Calculated properties

wurtzite GaN in P63mc, Ca on Ga's site next to Zn on Ga's site, charge -1, spin 1/2, about Cs symmetry
functional: HSE06
sum of Ca atomic spin populations: 0.04 electrons
sum of Ga atomic spin populations: -0.01 electrons
sum of N atomic spin populations: 0.96 electrons
sum of Zn atomic spin populations: 0.01 electrons